Sr4CuAg3Zn2 (Cm)
functional: r²SCAN
density of states within about 0.4 eV of the Fermi level: 0.506 states/eV per atom
highest zone-centre vibration of the computed cell: 200.4 cm⁻¹
energy of mixing from Sr2Cu2Zn and Sr2Ag2Zn in the Immm structure: 2.112 meV/atom

TaSi2 (P3112), Bi substituting for Si, 1 in 18
functional: r²SCAN+rVV10
density of states within about 0.4 eV of the Fermi level: 0.289 states/eV per atom

La2Pd3CuAl4 (P-4m2), Ni substituting for Pd (4-fold site), 1 in 12
functional: AM05
density of states within about 0.4 eV of the Fermi level: 0.727 states/eV per atom

Pt4CuSe8 (R-3m), S substituting for Se (3-fold site), 1 in 16
functional: BLYP
density of states within about 0.4 eV of the Fermi level: 0.269 states/eV per atom

Ir29PtAl6 (Cmmm)
functional: HSE06
density of states within about 0.4 eV of the Fermi level: 0.630 states/eV per atom

rhombohedral MgIrZn$_2$O$_6$ (magnesium iridium zinc oxide) (R3, no. 146), neutral Zn-on-Ir antisite defect (Zn$_\text{Ir}$), periodic cell with 40 atoms
functional: PBEsol
density of states within about 0.4 eV of the Fermi level: 0.456 states/eV per atom

Sr4YSe5 (I4/m)
functional: HSE06
density of states within about 0.4 eV of the Fermi level: 0.238 states/eV per atom

blue gold (AuIn$_2$)
functional: r²SCAN-L
density of states within about 0.4 eV of the Fermi level: 0.326 states/eV per atom

orthorhombic Zr$_5$Ti$_3$N$_4$ (zirconium titanium nitride) (Pmm2, no. 25), neutral N vacancy (V$_\text{N}$) (site 3 of 4), periodic cell with 36 atoms
functional: PBEsol
density of states within about 0.4 eV of the Fermi level: 0.633 states/eV per atom

tetragonal Zr$_2$AgSe$_4$ (zirconium silver selenide) (I4$_1$/amd, no. 141), Hf at the Zr position (Hf$_\text{Zr}$), 1 out of 8
functional: MVS
density of states within about 0.4 eV of the Fermi level: 0.432 states/eV per atom

Th3P4-type La$_3$Te$_4$
functional: r²SCAN
density of states within about 0.4 eV of the Fermi level: 0.800 states/eV per atom

tetragonal intermetallic Ti$_2$ZnSn (P4/mmm, no. 123), Sb at the Sn position (Sb$_\text{Sn}$), 1 out of 8
functional: LDA
density of states within about 0.4 eV of the Fermi level: 0.814 states/eV per atom